crystal & theory & remark & ΔE_elec of reaction [eV] & ΔG at 200 °C with each gas at 1 bar [eV] & ΔG at 300 °C with each gas at 1 bar [eV] & ΔG at 400 °C with each gas at 1 bar [eV] \\
\hline
the reaction Mo(N(CH3)2)4(g) + 4 O2(g) → Mo(s) + 8 CO(g) + 12 H2(g) + 2 N2(g) & RPBE//rev-vdW-DF2 & this method missed its lab check, putting depositions too far uphill & -4.85 & -18.62 & -20.91 & -23.21 \\
reaction 1/2 [RuCl2(CO)3]2(g) + 2 HI(g) → Ru(s) + 3 CO(g) + I2(g) + 2 HCl(g) & optB88-vdW//rev-vdW-DF2 & this method missed its lab check, putting depositions too far uphill & 3.22 & 0.66 & 0.16 & -0.33 \\